Task: estimate the PET-MAD-S 1.6 (machine-learned potential) result for BeCN2 (space group I-4m2).
Answer: bulk modulus K 136 GPa

Q: What does Stillinger-Weber (force field) give for monoclinic CdHgZn2TeSe3 (space group Pm)?
A: The bulk modulus K is 60 GPa.

Task: estimate the GGA-PBEsol result for CsBi2F7 (space group Cmmm).
Answer: bulk modulus K 50 GPa

Q: What does PET-OMAD-S (machine-learned potential) give for InAl3BAs5 (space group R3m)?
A: The bulk modulus K is 70 GPa.

Task: estimate the PET-OMat-S (machine-learned potential) result for monoclinic Mn2TiS4 (space group Cm).
Answer: bulk modulus K 44 GPa

Task: estimate the PET-OMat-S (machine-learned potential) result for Zr2RuGa3 (space group P63/mmc).
Answer: bulk modulus K 134 GPa

Q: What does GGA-PBEsol give for tetragonal AuAgIn (space group I4mm)?
A: The bulk modulus K is 104 GPa.

Task: estimate the PET-MAD-S 1.6 (machine-learned potential) result for orthorhombic Ge9C (space group Imm2).
Answer: bulk modulus K 75 GPa

Q: What does PBEsol0 give for Mg2GeO4 (space group P-3m1)?
A: The bulk modulus K is 123 GPa.
In the lab, Mg2GeO4 (phase not stated) shows a bulk modulus of 179 GPa.

Q: What does SevenNet-l3i5 (machine-learned potential) give for monoclinic Ir2CoGe4 (space group C2/m)?
A: The bulk modulus K is 117 GPa.

Task: estimate the SOGGA result for rhombohedral NaLi2Rh3S6 (space group R-3).
Answer: bulk modulus K 76 GPa

Task: estimate the GGA-PBEsol result for tetragonal HfIn2 (space group I41/amd).
Answer: bulk modulus K 95 GPa